First-principles data

## Co$_3$Zn (R$\bar{3}$m, no. 166), (11$\bar{2}$0) surface plane, slab thickness = 6.3 Å
r2SCAN results
work function Φ: 4.27 eV

## MgNi4As2 (P42/mnm), neutral As vacancy, 28-atom cell
v2-sregTM results
average DOS within approximately ±0.4 eV of the Fermi level: 0.638 states/eV per atom